Computed values

Si dangling bond (three Si back bonds) near the interface of HfO₂/SiO₂/Si(001), 0.4 Å into the Si from interface 1, the upper (001) face of Si against SiO2, total charge +1, reaction: Si-H + H on an anion → bare Si + H2 by hybrid DFT (HSE06) (remark: one path at one site in one model; the products have a lower arrangement; this method missed its lab check) → ΔE of the final state (reference: dangling bond alone at q = 0, free H₂, one hole at the Si VBM) -0.03 eV